DFT results

trigonal SnGe6C (P3m1) | GFN1-xTB (tight binding) | density of electronic states g(E) within roughly 0.2 eV on either side of the Fermi level: 0.174 states/eV per atom
cubic CoFeMnGe (F-43m) | optB88-vdW | density of electronic states g(E) within roughly 0.2 eV on either side of the Fermi level: 0.630 states/eV per atom | mean magnitude of the group velocity on the Fermi surface: 1.576 10⁵ m/s | spin polarization near the Fermi level: 89.91 % | highest spin magnetic moment among all atomic sites: 2.677 μB